formula  space group  case  functional  remark  isotropic ⁸⁹Y hyperfine coupling a [MHz]  axial ⁸⁹Y hyperfine coupling b (A∥ = a + 2b) [MHz]
cubic Y2O3  Ia-3, no. 206  N(O)-V(O) complex, charge 0, spin 1/2, about C1 symmetry, nucleus: Y with 4 O at 2.20 to 2.34 Å and 1 N at 2.25 Å, 4.25 Å from the atom with the most spin  PBEsol on HSE06 geometries  hardly checked against measurements for such a metal; the orbital term is left out, and may be large; the isotropic part lacks core polarization  -41.5  -3.25